Computed values

Within TASK on r2SCAN+rVV10 geometries, chlorine-doped 2H-WS₂ (P63/mmc) at a doping level of 7.7×10²⁰ atoms/cm³ (2.08% S-site substitution) (bulk layered crystal, periodic array of neutral dopants, at the undoped r2SCAN+rVV10 lattice, site symmetry 3m, no spin-orbit coupling) (remark: not checked against measurements; another form is close in energy, and other methods may prefer it; its carriers are neither clearly free nor bound) is found to have a calculated mean energy of the majority-spin impurity band in the gap (above the valence band edge) of 1.35 eV, a calculated bottom of the majority-spin impurity band in the gap (above the valence band edge) of 1.09 eV, a calculated top of the majority-spin impurity band in the gap (above the valence band edge) of 1.46 eV, a filling of the majority-spin impurity band in the gap of 43 %, a share on Cl of the majority-spin impurity band in the gap of 8 % and a share on Cl's neighbors of the majority-spin impurity band in the gap of 55 %.

Within r²SCAN, carbon-doped AlP (F-43m) with a dopant concentration of 3.8×10²⁰ atoms/cm³ (1.56% of the aluminum replaced) (periodic array of neutral dopants, at the undoped r2SCAN lattice, no spin-orbit coupling) (remark: not checked against measurements) is found to have a calculated mean energy of the majority-spin impurity band in the gap (above the valence band edge) of 1.50 eV, a calculated bottom of the majority-spin impurity band in the gap (above the valence band edge) of 1.25 eV, a calculated top of the majority-spin impurity band in the gap (above the valence band edge) of 1.58 eV, a filling of the majority-spin impurity band in the gap of 90 %, a share on C of the majority-spin impurity band in the gap of 23 % and a share on C's neighbors of the majority-spin impurity band in the gap of 40 %.

Within r²SCAN, germanium-doped AlAs (F-43m) with a dopant concentration of 6.8×10²⁰ atoms/cm³ (3.12% of the aluminum replaced) (periodic array of neutral dopants, at the undoped r2SCAN lattice, no spin-orbit coupling) (remark: not checked against measurements) is found to have a calculated mean energy of the majority-spin impurity band in the gap (above the valence band edge) of 1.68 eV, a calculated bottom of the majority-spin impurity band in the gap (above the valence band edge) of 1.34 eV, a calculated top of the majority-spin impurity band in the gap (above the valence band edge) of 1.77 eV, a filling of the majority-spin impurity band in the gap of 85 %, a share on Ge of the majority-spin impurity band in the gap of 30 % and a share on Ge's neighbors of the majority-spin impurity band in the gap of 43 %.

fluorine-doped 2H-MoS₂ (P63/mmc) at a doping level of 3.7×10²⁰ atoms/cm³ (1% S-site substitution) (bulk layered crystal, periodic array of neutral dopants, at the undoped r2SCAN+rVV10 lattice, site symmetry m, no spin-orbit coupling) was studied in r2SCAN on r2SCAN+rVV10 geometries (remark: not checked against measurements; another form is close in energy, and other methods may prefer it), where its calculated mean energy of the majority-spin impurity band in the gap (above the valence band edge) equals 0.27 eV, its calculated bottom of the majority-spin impurity band in the gap (above the valence band edge) equals 0.26 eV, its calculated top of the majority-spin impurity band in the gap (above the valence band edge) equals 0.28 eV, its filling of the majority-spin impurity band in the gap equals 100 %, its share on F of the majority-spin impurity band in the gap equals 6 % and its share on F's neighbors of the majority-spin impurity band in the gap equals 63 %.